With GGA-PBEsol, we obtain for LaTi2BiO6 (#155) ((0001)-plane biaxial strain: +0.8%) a density of electronic states g(E) within roughly 0.2 eV on either side of the Fermi level of 0.375 states/eV per atom, an energy difference ΔE with respect to the unstrained lattice of 1.026 meV per atom and a mean in-plane stress σ_∥ (positive = tensile) of 2.021 GPa. With r²SCAN, we obtain for Ti2Nb3N5 (#166) ((11-20)-plane biaxial strain: +1%) a density of electronic states g(E) within roughly 0.2 eV on either side of the Fermi level of 0.453 states/eV per atom.